Simulation summary

transition-state theory on optB88-vdW//r²SCAN+rVV10 run on Si(100)-(2×1), with one NH2 and one H on each dimer, and every NH2 on the same side of the row, reaction Si-H* + MoOCl4 → Si-(MoOCl4·H)*, 1.18 nm² cell, gas at 10 Pa (remark: r2SCAN+rVV10 missed its lab check on sticking probabilities; an electron probably moves on adsorption; the product can fall back, so it assumes a further step that takes 1 s; with estimated vibrations) finished: log10 of the net rate per site in s⁻¹ at 150 °C, ignoring competing reactions = -7.1, log10 of the net rate per site in s⁻¹ at 250 °C, ignoring competing reactions = -6.2, log10 of the net rate per site in s⁻¹ at 350 °C, ignoring competing reactions = -7.0, log10 of the net rate per site in s⁻¹ at 450 °C, ignoring competing reactions = -8.1
ωB97M-V//r²SCAN+rVV10 run on monoclinic HfO2(001) (aminated, bridging NH2: 3.8 nm⁻², bridging OH: 3.8 nm⁻²), reaction Mo(CO)6 → MoC6O6* (in which its C bonds to the surface's O), surface cell area 1.06 nm² (remark: not checked against measurements; the slab has a lower form) finished: ΔE, separated reactants → adsorbed products = -0.24 eV
r²SCAN+rVV10 run on clean (0001) surface of ruthenium, bis(ethylcyclopentadienyl)ruthenium adsorbed on a full inhibitor layer of 1-hexene (bound by BuCHCH2 → C6H11* + ½ H2; 4.4 per nm²), less one molecule per cell,, surface cell area 1.57 nm² finished: minimum H(molecule)–Ru(surface) distance = 2.72 Å, vertical position of the precursor's Ru atom relative to the topmost non-hydrogen atom of the unperturbed layer, positive above = 0.7 Å, sum of the Bader net atomic charges over the adsorbed molecule = -0.02 e
r²SCAN+rVV10 run on a-MoO3 surface (4.1 OH nm⁻²) representing the native oxide of molybdenum, reaction O-H* + Ru(PhEt)(Et-chd) → O-Ru(Et-chd)(PhEt·H)* (Ru(PhEt)(Et-chd) = (1-ethyl-1,4-cyclohexadiene)(ethylbenzene)ruthenium), surface cell area 1.46 nm² (remark: one patch of a glass that a learned potential made) finished: Bader charge of the reacting O atom at the transition state = -1.01 e, Bader charge of the reacting H atom at the transition state = 0.36 e, Bader charge of the reacting Ru atom at the transition state = 0.96 e, Bader charge of the reacting C atom at the transition state = -0.14 e
r²SCAN+rVV10 run on clean TiN(100), reaction [C6H6N]* + Ru(acac)2(CO)2 → [C6H6N]Ru(acac)2(CO)* + CO (Ru(acac)2(CO)2 = bis(acetylacetonato)dicarbonylruthenium) at a full inhibitor layer of aniline (bound by aniline → C6H6N* + ½ H2; 4.5 per nm²), less one molecule per cell,, surface cell area 1.78 nm² finished: Ru–N distance of the forming or breaking bond in the activated complex = 2.90 Å, Ru–C distance of the forming or breaking bond in the activated complex = 2.67 Å
transition-state theory on HSE06-D3(BJ)//r²SCAN+rVV10 run on (0001) face of 4H-SiC with a single OH on every outermost silicon, (cyclopentadienyl)tris(dimethylamido)hafnium adsorbed, surface cell area 0.98 nm² (remark: not checked against measurements; on the hexagonally stacked one of this polytype's two terraces) finished: Arrhenius desorption activation energy of the intact molecule at 250 °C = 0.68 eV, log10 of the rate constant for non-dissociative desorption in s⁻¹ at 150 °C = 10.9, log10 of the rate constant for non-dissociative desorption in s⁻¹ at 250 °C = 12.5
transition-state theory on optB88-vdW//r²SCAN+rVV10 run on amorphous SiO2 with 4.1 OH per nm², carrying the product of O-H* + Ru(acac)2(CO)2 → O-Ru(acac)(CO)2* + Hacac, H2 adsorbed, surface cell area 1.45 nm² (remark: not checked against measurements; one patch of a glass that a learned potential made; the precursor's own reaction is doubtful; the slab has a lower form) finished: Arrhenius desorption activation energy of the intact molecule at 250 °C = 0.54 eV, log10 of the rate constant for non-dissociative desorption in s⁻¹ at 150 °C = 9.1, log10 of the rate constant for non-dissociative desorption in s⁻¹ at 250 °C = 10.3, log10 of the rate constant for non-dissociative desorption in s⁻¹ at 350 °C = 11.1, log10 of the rate constant for non-dissociative desorption in s⁻¹ at 450 °C = 11.7
optB88-vdW//r²SCAN+rVV10 run on bare W(110), reaction Hf(NMe2)4 → C8H23HfN4* + H* (by C-H scission; Hf(NMe2)4 = tetrakis(dimethylamido)hafnium) at a full inhibitor layer of pentanenitrile (bound by BuCN → C5H8N* + ½ H2; 2.7 per nm²), less one molecule per cell,, 1.48 nm² cell (remark: not checked against measurements; an unconfirmed saddle; its electronic state is in doubt) finished: Ea from the adsorbed state = 0.66 eV
r²SCAN+rVV10 run on bare Cu(111), (1-ethyl-1,4-cyclohexadiene)(ethylbenzene)ruthenium adsorbed on a full inhibitor layer of aniline (bound by aniline → C6H6N* + ½ H2; 5.4 per nm²), less one molecule per cell,, 1.48 nm² cell finished: closest Ru···H contact, Ru of the molecule to H of an inhibitor = 3.14 Å, vertical position of the precursor's Ru atom relative to the topmost non-hydrogen atom of the unperturbed layer, positive above = 3.3 Å, sum of the Bader net atomic charges over the adsorbed molecule = 0.06 e
optB88-vdW//r²SCAN+rVV10 run on Ru(0001) surface covered by disordered RuO2 with 3.8 OH/nm² (Ru native-oxide model), reaction Ru(tmm)(CO)3 → Ru(tmm)(CO)2* + CO (Ru(tmm)(CO)3 = tricarbonyl(trimethylenemethane)ruthenium) at a full inhibitor layer of pyridine (bound by pyridine → pyridine*; 1.9 per nm²), surface cell area 1.57 nm² (remark: not checked against measurements; its electronic state is in doubt; one patch of a glass that a learned potential made; the reference layer relaxed to a lower form) finished: reaction energy from the separated reactants to the separated products = 0.50 eV
transition-state theory on HSE06-D3(BJ)//r²SCAN+rVV10 run on native oxide of Co metal (wurtzite CoO(0001) model, 5.7 bridging OH groups per nm²), reaction Mo(cht)(CO)3 → Mo(cht)(CO)2* + CO (Mo(cht)(CO)3 = tricarbonyl(cycloheptatriene)molybdenum), 1.40 nm² supercell, gas pressure 10 Pa (remark: r2SCAN+rVV10 missed its lab check on sticking probabilities; an approximate top, which may be no true saddle; includes a rearrangement of the surface; the adsorbed molecule has a nearly broken bond; the saddle may be that of another motion) finished: log10 of the rate constant from the adsorbed state in s⁻¹ at 250 °C = -6.1
RPBE//r²SCAN+rVV10 run on bare WC(0001) with W termination, reaction Ru(dmbd)(CO)3 → C9H9O3Ru* + H* (by C-H scission; Ru(dmbd)(CO)3 = tricarbonyl(2,3-dimethylbutadiene)ruthenium), surface cell area 0.88 nm² (remark: not checked against measurements) finished: reaction energy from the separated reactants to the adsorbed products, with the surface annealed = -2.98 eV